Calculated properties

* Se60Si40 glass: r2SCAN+rVV10 (remark: a learned potential made the glass; this method failed its lab check; its conductivities tend to be low) Allen-Feldman thermal conductivity at 300 K 0.178 W/(m K), thermal diffusivity at 300 K 0.148 mm²/s
* HfO2-Ta2O5-SiO2 glass (molar ratio 48.5:21.2:30.3): r2SCAN+rVV10 (remark: a learned potential made the glass; this method failed its lab check; its conductivities tend to be low) Allen-Feldman thermal conductivity at 300 K 0.662 W/(m K), thermal diffusivity at 300 K 0.298 mm²/s
* TiO2-WO3-Nb2O5 glass (molar ratio 70.2:23.4:6.4): r2SCAN+rVV10 (remark: a learned potential made the glass; this method failed its lab check; its conductivities tend to be low) Allen-Feldman thermal conductivity at 300 K 0.870 W/(m K), thermal diffusivity at 300 K 0.372 mm²/s
* La2O3-SiO2-Ta2O5 glass (molar ratio 40.8:46.2:13.1): r2SCAN+rVV10 (remark: a learned potential made the glass; this method failed its lab check; its conductivities tend to be low) Allen-Feldman thermal conductivity at 300 K 0.611 W/(m K), thermal diffusivity at 300 K 0.294 mm²/s
* Si0.6Al0.4O1.67N0.09 glass: r2SCAN+rVV10 (remark: a learned potential made the glass; this method failed its lab check; its conductivities tend to be low) Allen-Feldman thermal conductivity at 300 K 0.991 W/(m K), thermal diffusivity at 300 K 0.523 mm²/s
* Se37Si34Te29 glass: r2SCAN+rVV10 (remark: a learned potential made the glass; this method failed its lab check; its conductivities tend to be low) Allen-Feldman thermal conductivity at 300 K 0.141 W/(m K), thermal diffusivity at 300 K 0.126 mm²/s
* Ta2O5-Y2O3-Al2O3 glass (molar ratio 59:22:19): r2SCAN+rVV10 (remark: a learned potential made the glass; this method failed its lab check; its conductivities tend to be low) Allen-Feldman thermal conductivity at 300 K 0.730 W/(m K), thermal diffusivity at 300 K 0.319 mm²/s
* Ta2O5-HfO2-ZrO2-SiO2 glass (molar ratio 41.8:25.5:25.5:7.1): r2SCAN+rVV10 (remark: a learned potential made the glass; this method failed its lab check; its conductivities tend to be low) Allen-Feldman thermal conductivity at 300 K 0.729 W/(m K), thermal diffusivity at 300 K 0.321 mm²/s
* Al0.5Si0.5O1.55N0.13 glass: r2SCAN+rVV10 (remark: a learned potential made the glass; this method failed its lab check; its conductivities tend to be low) Allen-Feldman thermal conductivity at 300 K 1.12 W/(m K), thermal diffusivity at 300 K 0.545 mm²/s
* HfO2-SiO2-Al2O3 glass (molar ratio 60.8:28.7:10.5): r2SCAN+rVV10 (remark: a learned potential made the glass; this method failed its lab check; its conductivities tend to be low) Allen-Feldman thermal conductivity at 300 K 0.713 W/(m K), thermal diffusivity at 300 K 0.312 mm²/s
* Te45Ge44Se11 glass: r2SCAN+rVV10 (remark: a learned potential made the glass; this method failed its lab check; its conductivities tend to be low) Allen-Feldman thermal conductivity at 300 K 0.156 W/(m K), thermal diffusivity at 300 K 0.120 mm²/s
* ZrO2-HfO2-Nb2O5 glass (molar ratio 60:34.7:5.3): r2SCAN+rVV10 (remark: a learned potential made the glass; this method failed its lab check; its conductivities tend to be low) Allen-Feldman thermal conductivity at 300 K 0.906 W/(m K), thermal diffusivity at 300 K 0.367 mm²/s
* TiO2-TeO2 glass (molar ratio 22:78): r2SCAN+rVV10 (remark: a learned potential made the glass; this method failed its lab check; its conductivities tend to be low) Allen-Feldman thermal conductivity at 300 K 0.604 W/(m K), thermal diffusivity at 300 K 0.281 mm²/s
* Sb50Te38Ga12 glass: r2SCAN+rVV10 (remark: a learned potential made the glass; this method failed its lab check; its conductivities tend to be low) Allen-Feldman thermal conductivity at 300 K 0.152 W/(m K), thermal diffusivity at 300 K 0.125 mm²/s
* Se84As11Ge5 glass: r2SCAN+rVV10 (remark: a learned potential made the glass; this method failed its lab check; its conductivities tend to be low) Allen-Feldman thermal conductivity at 300 K 0.138 W/(m K), thermal diffusivity at 300 K 0.106 mm²/s
* amorphous Si58La30Ca12 oxide: r2SCAN+rVV10 (remark: a learned potential made the glass; this method failed its lab check; its conductivities tend to be low) Allen-Feldman thermal conductivity at 300 K 0.648 W/(m K), thermal diffusivity at 300 K 0.324 mm²/s
* ZrO2-La2O3-BaO glass (molar ratio 66.7:23.5:9.9): r2SCAN+rVV10 (remark: a learned potential made the glass; this method failed its lab check; its conductivities tend to be low) Allen-Feldman thermal conductivity at 300 K 0.778 W/(m K), thermal diffusivity at 300 K 0.349 mm²/s
* amorphous Zn42Ga30Sn28 oxide: r2SCAN+rVV10 (remark: a learned potential made the glass; this method failed its lab check; its conductivities tend to be low) Allen-Feldman thermal conductivity at 300 K 0.792 W/(m K), thermal diffusivity at 300 K 0.307 mm²/s
* C23H25Si52 glass (density 2.187 g/cm³): r2SCAN+rVV10 (remark: a learned potential made the glass; this method failed its lab check; its conductivities tend to be low) Allen-Feldman thermal conductivity at 300 K 0.660 W/(m K), thermal diffusivity at 300 K 0.365 mm²/s
* Al0.39Si0.31Hf0.21Zr0.09O0.83N0.65 glass: r2SCAN+rVV10 (remark: a learned potential made the glass; this method failed its lab check; its conductivities tend to be low) Allen-Feldman thermal conductivity at 300 K 0.897 W/(m K), thermal diffusivity at 300 K 0.396 mm²/s
* amorphous Hf54Si39Al7 oxynitride with 50% N: r2SCAN+rVV10 (remark: a learned potential made the glass; this method failed its lab check; its conductivities tend to be low) Allen-Feldman thermal conductivity at 300 K 0.701 W/(m K), thermal diffusivity at 300 K 0.306 mm²/s
* HfO2-ZrO2-TiO2 glass (molar ratio 53:34:13): r2SCAN+rVV10 (remark: a learned potential made the glass; this method failed its lab check; its conductivities tend to be low) Allen-Feldman thermal conductivity at 300 K 0.898 W/(m K), thermal diffusivity at 300 K 0.353 mm²/s
* Al2O3-SiO2-BaO glass (molar ratio 30.7:45.8:23.5): r2SCAN+rVV10 (remark: a learned potential made the glass; this method failed its lab check; its conductivities tend to be low) Allen-Feldman thermal conductivity at 300 K 0.772 W/(m K), thermal diffusivity at 300 K 0.412 mm²/s
* TiO2-La2O3 glass (molar ratio 85.7:14.3): r2SCAN+rVV10 (remark: a learned potential made the glass; this method failed its lab check; its conductivities tend to be low) Allen-Feldman thermal conductivity at 300 K 0.959 W/(m K), thermal diffusivity at 300 K 0.387 mm²/s